At the RPBE//rev-vdW-DF2 level, SiH3CH3 adsorbed on Si-terminated CoSi2(111) precovered with 2.7 Me-amd per nm² (1.49 nm² cell, Me-amd: N,N'-dimethylacetamidinate) (remark: the same calculation in rev-vdW-DF2 missed its lab check on clean surfaces; the layer rearranges into a lower form than its reference; the layer has a lower arrangement that the search missed; the clean surface's cell may differ in width) shows an adsorption energy difference from the bare surface (positive if weaker) of 0.08 eV.

According to r²SCAN+rVV10//rev-vdW-DF2, adsorbed Ta(CH₃)₃Cl₂ on Si-terminated TaSi₂(101̄2) carrying 6.5 pre-adsorbed I per nm² (lateral cell area: 1.53 nm²) (remark: the same calculation in rev-vdW-DF2 missed its lab check on clean surfaces; the surface itself rearranges; an adsorbed state may be short-lived; the search may have missed a lower arrangement of the layer; it binds differently on the clean surface) has an adsorption energy difference from the bare surface (positive if weaker) of 0.74 eV.